{"formula": "clean Ta(110)", "case": "ordered monolayer of the carboxylic acid C7H6O2 (R-COOH → RCOO* + ½ H2, R = phenyl), 3.72 × 10¹⁴ molecules/cm², 2 per cell", "xc": "BEEF-vdW on rev-vdW-DF2 geometries", "remark": "not checked against measurements", "work function of the bare surface [eV]": 5.01}